Computed values

1. low-density non-crystalline InGaZnO4 (mass density 5.53 g/cm³), O atom (bonded to 2 In and 1 Ga at 1.83 to 2.13 Å) (the lower in coupling of 2 such), defect-free, melt-quenched sample 6: LAK on r²SCAN geometries (remark: such values missed their lab check; a learned potential made the glass; the sign means little, as η is near 1) ¹⁷O C_Q -4.15 MHz